Sm₅Ir₃ in P4/ncc, tetragonal | r²SCAN | mean Bader basin volume (Sm) 20.2 Å³ | mean Bader basin volume (Ir) 32.4 Å³
CuSbSe in Pmn2₁, orthorhombic | r²SCAN (remark: metallic, and in good metals electrons carry most of the heat) | electronic thermal conductivity by Wiedemann Franz at 300 K 15 W/(m K) | bulk over shear modulus 3.31 | longitudinal sound speed 3.86 km/s | transverse sound speed 1.79 km/s | mean sound speed 2.02 km/s | Debye temperature 216 K | minimum lattice thermal conductivity 0.54 W/(m K)
Mn2P5O15 in P2/c | r²SCAN+U | states at the Fermi level per eV per atom of its element (Mn 3d) 0.88 | states at the Fermi level per eV per atom of its element (P 3p) 0.006 | states at the Fermi level per eV per atom of its element (O 2p) 0.058
Ba₄AsI₂Cl in P2/m, monoclinic | r²SCAN+rVV10 | electrons per atom (filled shells, Ba 5p) 6.0 | band centre from the Fermi level (filled shells, Ba 5p) -14.88 eV | electrons per atom (filled shells, As 4s) 1.8 | band centre from the Fermi level (filled shells, As 4s) -10.16 eV | electrons per atom (filled shells, As 4p) 5.0 | band centre from the Fermi level (filled shells, As 4p) -2.30 eV
In₃SeS₃ in I4̄3m, cubic | r²SCAN | interband ε2 (3 eV) 5.1 | interband ε2 (5 eV) 11
Ba₂CuAl in Amm2, orthorhombic | r²SCAN | width of hyperbolic range 0.00 eV | mean interband ε2 from 800 to 2500 nm 22
Sr₂Cr₂F₁₀·H₂O in Cmce, orthorhombic | r²SCAN+U | electrons per atom (filled shells, F 2p) 5.7 | band centre from the valence band top (filled shells, F 2p) -3.46 eV
Pd₅AuP₂ in Immm, orthorhombic | r²SCAN | states at the Fermi level 0.39 per eV per atom
Ca₄BiSbO in I4mm, tetragonal | r²SCAN shifted to the HSE06 gap + SOC | refractive index at 589 nm (across c) 3.38 | refractive index at 589 nm (along c) 3.35
CaTeO4 in P2/c | r²SCAN + SOC | valence spin splitting 0.00 meV | valence spin splitting coefficient α 0.00 eV Å | conduction spin splitting 0.00 meV | conduction spin splitting coefficient α 0.00 eV Å
Ba₂Te₃O₈ in C2/c, monoclinic | r²SCAN + SOC | valence spin splitting 0.00 meV | valence spin splitting coefficient α 0.00 eV Å | conduction spin splitting 0.00 meV | conduction spin splitting coefficient α 0.00 eV Å
CaLaPdGa in F-43m | r²SCAN | interband ε2 (3 eV) 7.1 | interband ε2 (5 eV) 8.7
CaSc₂Po₄ in P2/m, monoclinic | r²SCAN+rVV10 | formation energy -1.24 eV/atom
HfZrO4 in I41md | r²SCAN | hole mass (in the ab plane) 3.1 m_e | hole mass (along c) 1.2 m_e
TiW₃ in Immm, orthorhombic | r²SCAN | mean Bader charge (Ti) 1.26 e | mean Bader charge (W) -0.42 e
Ta5GaGe2 in I4/mcm | r²SCAN | quadrupole coupling size (Ge) 39.4 MHz | highest NQR line (Ge) 6.44 MHz
K5AgI4 in I4/mmm | r²SCAN + SOC | valence spin splitting 0.00 meV | valence spin splitting coefficient α 0.00 eV Å | conduction spin splitting 0.00 meV | conduction spin splitting coefficient α 0.00 eV Å
Y6CoRh2 in P21/c | r²SCAN | volume 25.4 Å³/atom
NaLiTlBr₃ in P2₁/m, monoclinic | r²SCAN+rVV10 | electron effective mass 0.63 m_e
Sc₂Co₄Ga₃ in Cmce, orthorhombic | r²SCAN | states at the Fermi level per eV per atom of its element (Sc 3d) 0.44 | states at the Fermi level per eV per atom of its element (Co 3d) 0.52 | states at the Fermi level per eV per atom of its element (Ga 4s) 0.028 | states at the Fermi level per eV per atom of its element (Ga 4p) 0.28
Bi₃(TeO₆)(BO₃) in P6₃, hexagonal | r²SCAN | bulk modulus 70 GPa
Fr2PtP2 in Cmcm | r²SCAN+rVV10 | field gradient Vzz (P) 4.31 ×10²¹ V/m² | field gradient's asymmetry (P) 0.55
BaPd₂SnAs in P4/nmm, tetragonal | r²SCAN | states at the Fermi level 0.51 per eV per atom
Pb₂Mn₂O₅ in Pnma, orthorhombic | HSE06 | sizes of the largest moments within atomic spheres (Mn) 3.36 μB
MgCrIr₂ in P4/mmm, tetragonal | r²SCAN | elastic constant (C11) 291 GPa | elastic constant (C12) 169 GPa | elastic constant (C13) 137 GPa | elastic constant (C33) 277 GPa | elastic constant (C44) 151 GPa | elastic constant (C66) 146 GPa
Ti₄VSi₃ in I4/mcm, tetragonal | r²SCAN | mean interband ε2 from 800 to 2500 nm 39
Li₄AgCu₃F₁₂ in Im3̄, cubic | r²SCAN+U | absorption of a small sphere in water (400 to 700 nm) 4.6 μm²/μm³ | absorption of a small sphere in water (700 to 1350 nm) 3.0 μm²/μm³
CuTc2O8 in P-1 | r²SCAN+rVV10 | gap slope with pressure -41.6 meV/GPa | calculated gap slope with log volume 0.78 eV | calculated least direct gap slope with log volume 0.93 eV | log moment slope with log volume -0.01 | hydrostatic bulk modulus 18.8 GPa
Ba₂Sc₂(B₂O₅)(BO₃)₂ in C2/c, monoclinic | r²SCAN + SOC | valence spin splitting 0.00 meV | valence spin splitting coefficient α 0.00 eV Å | conduction spin splitting 0.00 meV | conduction spin splitting coefficient α 0.00 eV Å
C₈H₁₂Br₂Se in C2/c, monoclinic | r²SCAN+rVV10 shifted to the HSE06 gap | onset of direct absorption at 1 per μm 3.59 eV | calculated onset above band gap 0.07 eV | onset of direct absorption at 10 per μm 4.20 eV | direct absorption at 589 nm 0.00 per μm | efficiency of an ideal solar cell 0.5 μm thick by direct absorption 0.9 %
Rb₃Ba₂USe₆ in C2/m, monoclinic | r²SCAN+rVV10 | magnetic moment 0.00 μB/atom
NaMg₂(SeO₃)₂(OH) in Pnma, orthorhombic | r²SCAN | shear modulus 24.3 GPa | Young's modulus 63.6 GPa | Poisson ratio 0.31 | density 3.44 g/cm³ | hydrostatic bulk modulus 56.2 GPa | universal anisotropy index 1.3